[r2SCAN+rVV10] pristine ruthenium (0001) substrate, Cl atom (bonded to 3 Ru of the surface) of reacted AlMe2Cl (split into CH3Al (on Ru), CH3 (on Ru) and Cl (on Ru)), θ = 0.99 nm⁻² (remark: other products may be lower): min. Cl-Ru bond length (to surface) = 2.47 Å, max. Cl-Ru bond length (adsorbate-substrate) = 2.49 Å, vertical position with respect to the top non-H surface atom prior to adsorption = 1.9 Å